Computed values

At the r2SCAN meta-GGA level, a beryllium-on-aluminum substitution neighboring a hydrogen interstitial in AlN (in the q = 0 charge state) shows an avg. Bader charge (2 N sites, 3.7 Å from defect center) of -2.40 e and a Bader atomic charge at a single Al site (distance to defect centre: 5.2 Å) of 2.40 e.